DFT results

| Crystal | Space group | Functional | Bulk modulus [GPa] |
|---|---|---|---|
| Mo2RhNi | Pmmm | GGA-PBEsol | 279 |